Q: What does SevenNet-0 (machine-learned potential) give for Ti2Pt2GeSi [R3m, rhombohedral] (ε_[0001] = -2.25%, uniaxial)?
A: The E_strained − E_unstrained is 1.813 meV per atom and the uniaxial stress (+ tensile, − compressive) is -1.432 GPa.

Q: What does r²SCAN give for the lithium nickel oxide Li2NiO2 [R-3m, rhombohedral]?
A: The maximum local spin moment is 1.643 μ_B.